AsGa, As-on-Ga antisite defect complexed with an interstitial H atom, charge 0, spin 1/2, about C3v symmetry, nucleus: Ga with 4 As at 2.45 Å, 6.08 Å from the atom with the most spin, mean of 3 alike; DD-PBE0 on HSE06 geometries (remark: this charge is never the stable one; rough, as it's sensitive to the k-mesh; the isotropic part lacks core polarization); isotropic ⁶⁹Ga hyperfine coupling a 11.7 MHz; axial ⁶⁹Ga hyperfine coupling b (A∥ = a + 2b) 1.36 MHz